DFT results

imidazole adsorbed on amorphous Si3N4 with 4.3 NH2 and 4.3 NH per nm², non-dissociative adsorption, θ = 0.86 nm⁻² by ωB97M-V//r2SCAN+rVV10 (remark: not checked against measurements; one small patch, and a learned potential made the glass; the surface is metastable, as it has a lower form) => E_slab+ads − E_slab − E_ads,free -0.95 eV
SiH2(NHtBu)2 adsorbed on amorphous SiO2 with 4.1 Si-CH3 per nm², non-dissociative adsorption, θ = 0.69 nm⁻² by RPBE-D3//r2SCAN+rVV10 (remark: not checked against measurements; one small patch, and a learned potential made the glass) => E_slab+ads − E_slab − E_ads,free -0.72 eV
SiMe3Cl adsorbed on hydroxylated monoclinic HfO2(-111), with 2.3 terminal OH and 2.3 bridging OH per nm², non-dissociative adsorption, θ = 0.76 nm⁻² by HSE06-D3//r2SCAN+rVV10 (remark: not checked against measurements; at best metastable, as a reacted form is lower in r2SCAN+rVV10) => E_slab+ads − E_slab − E_ads,free -0.95 eV
SiH4 on Si(100)-(2×1) with each dimer atom capped by a single F, non-dissociative adsorption, θ = 0.85 nm⁻² by RPA+rSE@PBEsol//r2SCAN+rVV10 (remark: not checked against measurements) => E_slab+ads − E_slab − E_ads,free -0.25 eV
cyclo-[CH2CH2CH2CHCH] on Si-terminated Mo5Si3(110) by rev-vdW-DF2 (remark: this method missed its lab check) => chemisorption or physisorption energy (negative if bound) -1.55 eV, ΔE_form (ref. CH4(g) and H2(g)) 3.26 eV
SiMe3(NHSiMe3) adsorbed on bare RuO2(110), non-dissociative adsorption, θ = 0.85 nm⁻² by vdW-DF2 (remark: the same calculation in r2SCAN+rVV10 missed its lab check) => E_slab+ads − E_slab − E_ads,free -1.52 eV
CF2 adsorbed on fluorinated monoclinic ZrO2(-111), with 18.0 F per nm², coverage 0.75 per nm², intact by r2SCAN+rVV10 (remark: not checked against measurements; the surface is metastable, as it has a lower form) => E_slab+ads − E_slab − E_ads,free -0.98 eV
HfCp(NMe2)3 adsorbed on bare RuAl(110), non-dissociative adsorption, θ = 1.00 nm⁻² by vdW-DF2 (remark: the same calculation in r2SCAN+rVV10 missed its lab check; partly dissociated, with a bond stretched by over 18%; at best metastable, as a reacted form is lower in r2SCAN+rVV10) => E_slab+ads − E_slab − E_ads,free -0.60 eV
adsorption system of WCl6 on hydroxylated Al2O3(0001) (α phase), 15.3 bridging OH nm^-2, non-dissociative adsorption, θ = 0.73 nm⁻² by RPBE-D3//r2SCAN+rVV10 (remark: not checked against measurements; the gap nearly closes, so it's sensitive to the cell and method) => E_slab+ads − E_slab − E_ads,free -0.63 eV
surface-bound Al(CH3)3 on aluminum-terminated Al3Ta(110) by r2SCAN+rVV10//rev-vdW-DF2 (remark: the same calculation in rev-vdW-DF2 missed its lab check; some starts fell apart, so it may be short-lived) => chemisorption or physisorption energy (negative if bound) -1.39 eV, formation energy relative to Al(s), CH4(g) and H2(g) 0.79 eV
tricarbonyl(2,3-dimethylbutadiene)ruthenium adsorbed on 4H-SiC(0001), with one OH on each top Si atom, non-dissociative adsorption, θ = 1.02 nm⁻² by RPBE-D3//r2SCAN+rVV10 (remark: not checked against measurements; an idealized termination) => E_slab+ads − E_slab − E_ads,free -0.56 eV
SiMe4 adsorbed on amorphous InGaZnO4 with 6.9 OH per nm², non-dissociative adsorption, θ = 0.86 nm⁻² by rev-vdW-DF2//r2SCAN+rVV10 (remark: not checked against measurements; one small patch, and a learned potential made the glass; the surface is metastable, as it has a lower form) => E_slab+ads − E_slab − E_ads,free -0.50 eV
atomic N adsorbed on Si0.5Ge0.5(100)-(2×1), with one H on each dimer atom, adsorbate surface density 0.82 × 10¹⁸ m⁻² by r2SCAN+rVV10 (remark: not checked against measurements; one random arrangement of the alloy; at best metastable, as a reacted form is lower in r2SCAN+rVV10; a bond of the surface opens) => E_slab+ads − E_slab − E_ads,free -4.24 eV, adsorption energy relative to ½ N2 0.55 eV
AlMe3 adsorbed on GaN(10-10), with one F on each top Ga and one H on each top N, coverage 1.01 per nm², intact by rev-vdW-DF2//r2SCAN+rVV10 (remark: not checked against measurements; counts from the monomer, though the vapour can be largely dimers; at best metastable, as a reacted form is lower in r2SCAN+rVV10) => E_slab+ads − E_slab − E_ads,free -0.89 eV
MoO2Cl2/H(1 ML, fcc)/Co(0001), non-dissociative adsorption, θ = 1.19 nm⁻² by rev-vdW-DF2 (remark: not checked against measurements) => E_slab+ads − E_slab − E_ads,free -0.38 eV
ZrCp(NMe2)3 adsorbed on TiN(111), with a full layer of O in the places of the next N, and H on one O in three, non-dissociative adsorption, θ = 0.62 nm⁻² by r2SCAN+rVV10 (remark: not checked against measurements; an idealized termination; at best metastable, as a reacted form is lower in r2SCAN+rVV10) => E_slab+ads − E_slab − E_ads,free -0.99 eV